Simulation summary

* hafnon (HfSiO4), complex of B replacing Si and Y replacing Hf (B_Si–Y_Hf), ground-state configuration in each charge state: HSE06 (remark: the supercell may bias an open shell's anisotropy; not checked against measurements) lowest principal value of the elastic dipole (positive if it expands the crystal) (charge -1, Fermi level at the valence band top) 3.2 eV, middle principal value of the elastic dipole (positive if it expands the crystal) (charge -1, Fermi level at the valence band top) 4.3 eV, highest principal value of the elastic dipole (positive if it expands the crystal) (charge -1, Fermi level at the valence band top) 4.7 eV
* GaN, complex of Mn replacing Ga and Sn replacing Ga (Mn_Ga–Sn_Ga), ground-state configuration in each charge state: HSE06 (remark: not checked against measurements) lowest principal value of the elastic dipole (positive if it expands the crystal) (charge 0) 12.5 eV, middle principal value of the elastic dipole (positive if it expands the crystal) (charge 0) 12.8 eV, highest principal value of the elastic dipole (positive if it expands the crystal) (charge 0) 13.5 eV
* HfZrO4 (Pc), F on O's site next to Ta on Hf's site, an ordered alloy, in its lowest form at each charge: r²SCAN (remark: the pair may not be bound; the supercell may bias an open shell's anisotropy; not checked against measurements) lowest principal value of the elastic dipole (positive if it expands the crystal) (charge +1, Fermi level at the valence band top) -5.4 eV, middle principal value of the elastic dipole (positive if it expands the crystal) (charge +1, Fermi level at the valence band top) 0.2 eV, highest principal value of the elastic dipole (positive if it expands the crystal) (charge +1, Fermi level at the valence band top) 1.0 eV
* baddeleyite-type HfO2, complex of Nb replacing Hf and Si replacing Hf (Nb_Hf–Si_Hf), ground-state configuration in each charge state: DD-r2SCAN (remark: the supercell may bias an open shell's anisotropy; not checked against measurements) lowest principal value of the elastic dipole (positive if it expands the crystal) (charge 0) -19.7 eV, middle principal value of the elastic dipole (positive if it expands the crystal) (charge 0) 2.1 eV, highest principal value of the elastic dipole (positive if it expands the crystal) (charge 0) 4.5 eV
* GaP, Au replacing Ga (Au_Ga), ground-state configuration in each charge state: HSE06 (remark: the spin is unsure; not checked against measurements) lowest principal value of the elastic dipole (positive if it expands the crystal) (charge 0) -1.3 eV, middle principal value of the elastic dipole (positive if it expands the crystal) (charge 0) -0.6 eV, highest principal value of the elastic dipole (positive if it expands the crystal) (charge 0) 6.3 eV
* diamond cubic Si (Fd-3m), Au on Si's site next to interstitial Mn, in its lowest form at each charge: HSE06 lowest principal value of the elastic dipole (positive if it expands the crystal) (charge +1, Fermi level at the valence band top) 4.3 eV, middle principal value of the elastic dipole (positive if it expands the crystal) (charge +1, Fermi level at the valence band top) 4.3 eV, highest principal value of the elastic dipole (positive if it expands the crystal) (charge +1, Fermi level at the valence band top) 13.9 eV
* sapphire (Al2O3), complex of Y replacing Al and Y replacing Al (Y_Al–Y_Al), ground-state configuration in each charge state: DD-r2SCAN (remark: the supercell may bias an open shell's anisotropy; not checked against measurements) lowest principal value of the elastic dipole (positive if it expands the crystal) (charge +1, Fermi level at the valence band top) 32.8 eV, middle principal value of the elastic dipole (positive if it expands the crystal) (charge +1, Fermi level at the valence band top) 47.3 eV, highest principal value of the elastic dipole (positive if it expands the crystal) (charge +1, Fermi level at the valence band top) 52.6 eV